DFT results

The (11-2) surface of copper germanide Cu7Ge3 (space group C2/m) was studied in r²SCAN, where its work function Φ equals 4.67 eV. TiOF (space group P4/mmm) was studied in r²SCAN (remark: the magnetic order is undecided), where its magnetic moment per atom equals 0.00 μ_B/atom. MgZnS2 (space group Pna21) was studied in r²SCANh, where its magnetic moment per atom equals 0.00 μ_B/atom. Within Boltzmann equation in r²SCAN+U, the copper iron oxide CuFeO3 (space group R-3) (remark: without scattering by spins) is found to have a κL,max/κL,min at 300 K from the r²SCAN+U phonon BTE of 1.12, a minimum over directions of the lattice thermal conductivity κl at 300 K from Boltzmann transport using r2SCAN with a Hubbard U correction of 14.63 W m⁻¹ K⁻¹, a r2SCAN+U BTE lattice thermal conductivity κ_lat at 300 K, averaged over x, y and z of 15.21 W m⁻¹ K⁻¹ and an average lattice thermal conductivity at 300 K for a grain size of 20 nm (r2SCAN+U) of 5.37 W m⁻¹ K⁻¹. the erbium rhodium germanide Er4Rh7Ge6 (space group Im-3m) was studied in phonons alone in r²SCAN, at 300 K, where its electron mean free path λ at 300 K (r2SCAN) equals 5.3 nm. Within Boltzmann equation in r²SCAN, elpasolite AlNaRb2F6 (space group Fm-3m) is found to have a wave-like tunneling fraction of the lattice thermal conductivity at 300 K from the Boltzmann transport equation with r2SCAN of 6.13 %, a highest-to-lowest directional ratio of lattice thermal conductivity κl at 300 K obtained by solving the BTE with r2SCAN force constants of 1.00, a lattice thermal conductivity along the least conductive direction at 300 K (BTE, r2SCAN) of 2.93 W m⁻¹ K⁻¹, an average relative linewidth ⟨Γ/ω⟩ at 300 K from the r2SCAN phonon Boltzmann equation of 3.93 % and an orientationally averaged κ_lat at 300 K from r2SCAN of 2.93 W m⁻¹ K⁻¹. imiterite (HgAg2S2) (space group P21/c) was studied in r²SCAN, where its r2SCAN electronic dielectric constant equals 9.25. Within G0W0@r²SCAN, the titanium ruthenium phosphide TiRu6P4 (space group P-6m2) is found to have a G0W0 quasiparticle lifetime of electrons 2 eV above the Fermi level of 4.7 fs, a hot-electron inelastic mean free path at 2 eV calculated with G0W0 of 1.4 nm, a hot-electron inelastic mean free path at 5 eV calculated with G0W0 of 0.7 nm, an inelastic lifetime τ of 2 eV holes in the G0W0 approximation of 5.2 fs and a hole IMFP at 2 eV (G0W0) of 0.9 nm.